First-principles data

Compound & Space group & System & Theory & Remark & Distance from the Cu atom to its nearest neighbour, P (charge +1) [Å] & Displacement of the Cu atom from the lattice site (charge +1) [Å] & Distance from the Cu atom to its nearest neighbour, P (charge 0) [Å] & Displacement of the Cu atom from the lattice site (charge 0) [Å] \\
\hline
ordered In₀.₂₅Al₀.₇₅P & P4̄3m & Cu_In center, alloy with an ordered atomic arrangement & DFT-r2SCAN & this charge state isn't settled & 2.33 & 0.01 & 2.30 & 0.09 \\